Computed values

Compound  Symmetry  Case  Theory  κl,avg (T = 300 K, grain size 20 nm, BTE/r2SCAN, mass of one species altered) [W/m·K]
ZnSc2O4  Fd-3m  temperature: 300, grain: 20, mass of: Sc, mass: 102.9  Boltzmann equation in r2SCAN, with Sc's mass set to 102.9  3.87
Mg2HgCdSe4  I-42m  temperature: 300, grain: 20, mass of: Hg, mass: 112.4  Boltzmann equation in r2SCAN+rVV10, with Hg's mass set to 112.4  1.15
Al2Si2O7  P21/c  temperature: 300, grain: 20, mass of: Al, mass: 69.7  Boltzmann equation in r2SCAN, with Al's mass set to 69.7  4.28
stannite Cu2ZnSiTe4  -  temperature: 300, grain: 20, mass of: Te, mass: 31.0  Boltzmann equation in r2SCAN, with Te's mass set to 31  1.53
AlSe  R3m  temperature: 300, grain: 20, mass of: Al, mass: 171.7  Boltzmann equation in r2SCAN+rVV10, with Al's mass set to 171.7  2.72
Mg3MoN4  Pmn21  temperature: 300, grain: 20, mass of: Mg, mass: 65.4  Boltzmann equation in r2SCAN, with Mg's mass set to 65.4  6.34
Zn2VN3  Cmc21  temperature: 300, grain: 20, mass of: V, mass: 180.9  Boltzmann equation in r2SCAN, with V's mass set to 180.9  7.11
MgZn2S3  Cmc21  temperature: 300, grain: 20, mass of: Mg, mass: 9.0  Boltzmann equation in r2SCAN, with Mg's mass set to 9  2.54
calcium orthostannate  Pbam  temperature: 300, grain: 20, mass of: Sn, mass: 195.1  Boltzmann equation in r2SCAN, with Sn's mass set to 195.1  4.47
half-Heusler HfPtSn  -  temperature: 300, grain: 20, mass of: Hf, mass: 232.0  Boltzmann equation in r2SCAN+rVV10, with Hf's mass set to 232  4.49
Mg4Te3S  P-4m2  temperature: 300, grain: 20, mass of: S, mass: 79.0  Boltzmann equation in r2SCAN+rVV10, with S's mass set to 79  2.27
CaSc2O4  Pnma  temperature: 300, grain: 20, mass of: Sc, mass: 175.0  Boltzmann equation in r2SCAN, with Sc's mass set to 175  3.02